Simulation summary

Ta2WAu [Ama2]
functional: r2SCAN+SOC
remark: doubtful: it includes the strain energy of another functional's geometry
E_mix (ref. W3Au and Ta3Au, both Pm-3n): -10.89 meV atom⁻¹

Ta5WAu2 [P-4m2]
functional: HSE
remark: doubtful: it includes the strain energy of another functional's geometry
E_mix (ref. W3Au and Ta3Au, both Pm-3n): 4.119 meV atom⁻¹